Simulation summary

Within DFT-r2SCAN, a Cr2AlB2 MAB phase(111) slab is found to have a vacuum work function of 4.73 eV.
Y3ZrRh4 (P4/mmm) was studied in DFT-r2SCAN, where its bulk elastic modulus equals 128 GPa.
Within DFT-r2SCAN, intermetallic Pd4Zn (R-3m) (remark: the magnetic order is undecided) is found to have a total magnetic moment per atom of 0.00 μB/atom.
Within DFT-r2SCAN, Lu16 O64 P1 V15 (I-4m2) is found to have an enthalpy of formation of -3.25 eV/atom.
Within r2SCAN+rVV10, a Ba1 Ge1 O6 Te1(11-22) slab (P312) is found to have an IP of 6.58 eV.
intermetallic SrCu4Ga2 (I4/mcm) was studied in DFT-r2SCAN, where its D_calc equals 7.06 g/cm^3, its E_hull (compound itself excluded from the hull) equals 30 meV per atom, its E_coh equals 3.52 eV/atom and its Fermi-level density of states equals 0.39 per eV per atom.
H at an interstitial site (H(i)) in thulium nickel arsenide (Tm2NiAs2) (P6_3/mmc) was studied in DFT-r2SCAN (remark: 4f moments left out), where its Eb of one added H atom equals -0.03 eV, its ΔV_rel(H_i) equals 0.2 Å³ and its change in the cell's net magnetic moment due to a single hydrogen interstitial equals 0.00 μ_B.
Within the study of a defect (r2SCAN, against HSE06's band edges, with one trapped carrier's self-interaction removed), As at the Se position (As(Se)) in Nb1 O8 Se2 Y1 (Cmce) is found to have a formation energy of the defect with the Fermi level at mid-gap, under growth conditions that favour it of 0.91 eV.
S1 Se2 Sr1 (P-42_1m) was studied in the study of doping limits (r2SCAN+rVV10, against HSE06's band edges), where its E_pin(p-type) − E_VBM equals -0.18 eV.
Within DFT-r2SCAN, BaTe3 (barium tritelluride) (P-42_1m) is found to have a bulk elastic modulus of 26 GPa.
Within r2SCAN+rVV10, intermetallic Li4MgAl (Immm) is found to have an enthalpy of formation of -0.08 eV/atom.
The (01-12) surface of lithium cadmium zinc phosphide (Li2CdZnP2) (R3m) was studied in DFT-r2SCAN (remark: may be polar), where its surface energy σ equals 0.66 J/m^2.
intermetallic HfRhCu2 (P4/mmm) was studied in DFT-r2SCAN, where its enthalpy of formation equals -0.34 eV/atom.
Within DFT-r2SCAN, lanthanum iron aluminum boride (LaFe2Al2B) (P4/mmm) is found to have a total magnetic moment per atom of 0.00 μB/atom.
The (111) surface of ThGe2 (thorium digermanide) (Cmmm) was studied in r2SCAN+rVV10, where its surface energy σ equals 1.27 J/m^2.
The (010) surface of platinum germanide (PtGe4) (Ccce) was studied in DFT-r2SCAN, where its r2SCAN molecular adsorption energy of CH4 equals -0.13 eV.